| Formula | Space group | System | Functional | Electron effective mass m* [mₑ] | experimental value |
|---|---|---|---|---|---|
| Sr2TiSnO6 | No. 87 | pressurized to 6 GPa | mBJ | 0.74 | - |
| Al3B3N5As | Cm | - | PBEsol | 0.54 | - |
| TiO2 | No. 225 | cell parameters taken from ZrO2 | PBE | 0.97 | unstrained TiO2 (anatase, I41/amd): electron mass 1 m_e (smallest effective mass, slightly oxygen-deficient) |
| ScAlO3 | No. 127 | - | PBEsol | 0.77 | - |
| Pb3ZrTi2O9 | P4mm | - | PW91 | 0.78 | - |
| Cd5ZnS5Se | No. 3 | ε = +3% along [001], all other strain components zero | LDA | 0.09 | - |
| ordered CaZr0.5Hf0.5O3 | No. 225 | - | r2SCAN | 0.52 | - |
| ScGa2AlO6 | No. 146 | (0001) plane strained biaxially by -2.25% | PBE | 0.40 | - |